First-principles data

[PBEsol+U] MnO (manganese(II) oxide) (space group R-3m): net magnetic moment = 0.0 μB/atom
[SevenNet-0 (machine-learned potential)] Pt6Se (space group R-3m): lowest optical phonon at the zone centre (negative if imaginary) = -114.0 cm⁻¹
[PET-OMat-S (machine-learned potential)] NSc₂TiZn (space group P4/mmm): elastic constant C44 = 80.18 GPa, Poisson's ratio (Hill average) = 0.212, longitudinal speed of sound in a polycrystal = 7.128 km/s, transverse speed of sound in a polycrystal = 4.308 km/s, elastic Debye temperature = 563.3 K
[PBEsol] BaCd₂Rb₂Se₄ (space group C2/m): bulk modulus = 19 GPa
[SG4] La4Ir3Zn (space group Pmm2), +4.5% uniaxial strain along [100]: density of states within about 0.2 eV of the Fermi level = 0.668 states/eV per atom, energy relative to the unstrained cell = 8.113 meV/atom, uniaxial stress, positive in tension = 2.420 GPa
[PBEsol] BaCl₄Sr (space group P4/mmm): formation energy = -2.6 eV/atom
[PBEsol] Co₇Ge (space group Pmm2): formation energy = -0.1 eV/atom
[r2SCAN] CdHgZn6Te8 (space group Cm), +3% uniaxial strain along [010], other dimensions held: computed smallest direct gap = 0.983 eV
[TASK] BiFeGa₂O₆ (space group R3) (remark: not the ground state): net magnetic moment = 0.5 μB/atom
[HISS] Al₆SrZn₄ (space group P-6m2) (remark: doubtful): density of states within about 0.4 eV of the Fermi level = 0.289 states/eV per atom
[HSEsol+SOC] Cd₄SSb₂ (space group I4/mmm): density of states within about 0.2 eV of the Fermi level = 0.271 states/eV per atom
[WC] K2MnCl4Br2 (space group I4/mmm), -1.2% uniaxial strain along [001]: net magnetic moment = 0.3 μB/atom
[PBEsol] AgCu₅ (space group P-62m): computed band gap = 0.0 eV
[PBEsol] CdPbS₂ (space group P3m1), at 1 GPa: volume = 28 Å³/atom
[HISS] IrAl8 (space group I4/mmm), -1.5% biaxial strain in the (110) plane: computed band gap = 0.0 eV
[BEEF-vdW] Sc2CdGa2 (space group P4/mbm) (remark: doubtful: it relaxed to a cell whose proportions differ from the given one's by over 8%): density of states within about 0.2 eV of the Fermi level = 0.690 states/eV per atom